First-principles data

Task: estimate the revTPSS result for the (010) facet of Ge$_5$SSe$_2$Te$_2$ (space group Cm) (thickness t = 6.0 Å) (remark: doubtful: the cell's symmetry or starting geometry may have kept it from a lower structure).
Answer: electron affinity 4.4 eV